HSE06 gives MgGaZn2Li (space group I-4m2) (remark: without LO-TO splitting) an ω_max(Γ) of 266 cm^-1.
PBEsol predicts that Zn3HgMg2S6 (space group P3m1) has a bulk elastic modulus of 67 GPa.
MS-B86bl gives Rh3Sc2Y (space group P4/mmm) (remark: doubtful) a near-Fermi-level density of states (DOS, window half-width ≈ 0.2 eV) of 0.333 states/eV per atom.
HSE06 predicts that Co2MoNb2Ta (space group Fmm2) has a theoretical VBM–CBM gap of 0.00 eV.
r2SCAN predicts that VTiSi (space group P4/nmm) has a density of 4.927 g/cm3, a mean nearest-neighbour (NN) spacing of 2.470 Å, a cell length a of 3.497 Å, a length of lattice vector c of 6.995 Å and a mean distance between the vanadium site and the 5 closest atoms of 2.533 Å.
MACE-MPA-0 (machine-learned potential) predicts that Y2Mn2FeCoGe4 (space group C222) has a V/N of 16.6 Å³ per atom.
LC-ωPBE gives SnNaBr3 (space group Cmc2_1) (+1.5% biaxial strain in the (010) plane) a theoretical smallest valence-to-conduction band gap at the same k-point of 7.579 eV.
r²SCAN+rVV10+SOC gives CaRh2TlPb (space group I4mm) (at 5 GPa) a near-Fermi-level density of states (DOS, window half-width ≈ 0.2 eV) of 0.414 states/eV per atom.